Simulation summary

compound  space group  functional  average electron effective mass [m0]
rhombohedral Al$_5$P$_2$As$_2$N  R3m, rhombohedral  hybrid DFT (HSE06)  0.20